Calculated properties

According to GGA-PBEsol, the WRh4Pt4 (110) surface (I4/mmm) (d_slab = 11.5 Å) has a D(E) averaged from about 0.2 eV below to about 0.2 eV above EF of 1.024 states/eV per atom.

At the GGA-PBEsol level, Rb2BaSn2Se4 (C2/m) shows a calculated E_gap of 0.64 eV.

According to GGA-PBEsol, the Hg3STe2 (010) surface (Imm2) (d_slab = 20.1 Å) has a surface energy per unit area of 0.17 J/m².

At the r²SCAN level, a neutral V_S center (site 2 of 2) in Cd3Zn3S4Se2 (P-4m2) (24-atom supercell) shows an average outward displacement of the defect's nearest neighbors of -0.212 angstrom and a greatest distance moved by any host atom of 0.762 angstrom.

At the GGA-PBEsol level, a Ti_V center in MnV2O4 (I41/amd) (1 out of 8) (remark: not the ground state) shows a D(E) averaged from about 0.4 eV below to about 0.4 eV above EF of 0.744 states/eV per atom, a spin polarization ratio near the Fermi energy of 53.96 %, a total spin magnetic moment of the cell of 32.58 μ_B and a maximum local spin moment of 3.932 μ_B.

According to HSEsol, the In2Cu2Sn (001) surface (C2/c) (d_slab = 5.7 Å) (remark: doubtful: it includes the strain energy of another functional's geometry) has a surface energy per unit area of 0.69 J/m².

According to r²SCAN, a neutral As vacancy in Cs4Au2AsBi (Amm2) (32-atom cell) has a calculated energy of the lowest unoccupied state relative to the highest occupied state of 0.000 eV.

According to GGA-PBEsol, a Hf_Y center (8-fold site) in Y5Si3 (P63/mcm) (1 out of 20) has a substitution energy E_sub of 0.33 eV.

According to PET-MAD-S 1.6 (machine-learned potential), a neutral Ag vacancy in Sc4Pt2PdAg (R-3m) (32-atom cell, from the pure elements) has a formation energy of 0.35 eV.

According to LDA, Zr6FeSn2 (P-62m) (remark: doubtful: the average over energy may be far from the value at the Fermi level itself, and can even change the other way) has a D(E) averaged from about 0.4 eV below to about 0.4 eV above EF of 1.066 states/eV per atom.

At the HSE level, the InAlPAs (100) surface (Pmm2) (d_slab = 10.2 Å) shows an ionisation energy of 5.67 eV.

At the GGA-PBEsol level, CrNi5C2N2 (Cm) shows a ΔHf of 0.16 eV per atom.

According to TASK, Ga substituting for Ge in Li2BaGeO4 (I-42m) (25% Ga) has a total spin magnetic moment of the cell of 0.999 μ_B and a maximum local spin moment of 0.135 μ_B.

According to MGGAC, LaPdAgSn2 (P4/nmm) has a D(E) averaged from about 0.4 eV below to about 0.4 eV above EF of 0.400 states/eV per atom.

At the HSE level, the Sc5Co (110) surface (C2/m) (d_slab = 12.4 Å) shows a D(E) averaged from about 0.2 eV below to about 0.2 eV above EF of 0.830 states/eV per atom.

At the r2SCAN+SOC level, the Mg3Y3PtPd2 (10-10) surface (P-62m) (d_slab = 6.3 Å) (remark: doubtful: it includes the strain energy of another functional's geometry) shows a surface energy per unit area of 1.21 J/m².

At the GGA-PBEsol level, a (110)-cut slab of Ta3MnRu2 (approximately 9 Å thick, with V on the outermost Mn sites) shows an electron work function of 4.70 eV.

According to HSEsol, the MgYRh4Sb2 (11-20) surface (R-3m) (d_slab = 11.1 Å) (remark: doubtful: it includes the strain energy of another functional's geometry) has a surface energy per unit area of 1.36 J/m².

According to rSCAN, GeSiC3 (Cm) has a D(E) averaged from about 0.4 eV below to about 0.4 eV above EF of 0.126 states/eV per atom.

At the r²SCAN level, an Al_Si center (site 2 of 5) in Ge6Si5C (Pmm2) (1 out of 20) shows a unit cell dimension a of 3.781 angstrom, a b of 3.803 angstrom, a unit cell dimension c of 16.23 angstrom, a mean dopant–neighbour distance over the 4 closest atoms of 2.346 angstrom and an atomic volume change ΔΩ/Ω0 of 0.278 %.

According to HSE, Ga substituting for In (site 1 of 2) in Au12CuIn3 (P4/mmm) (1 in 6) has a substitution energy E_sub of 0.32 eV.

At the r2SCAN+rVV10 level, ZnTiO3 (Cmc21) shows a harmonic average of the effective mass of holes over crystal directions of 1.834 m0.

At the HSE level, a neutral Ga-on-As antisite (site 2 of 4) in InGa5P2As4 (Cm) (36-atom cell, from the pure elements) (remark: doubtful: it includes the strain energy of another functional's geometry) shows a formation energy of 2.28 eV.

At the HSE level, a Mo_Nb center (site 2 of 2) in NbIr (Pmma) (1 out of 12) (remark: doubtful: the cell isn't fully relaxed) shows a substitution energy E_sub of -0.16 eV.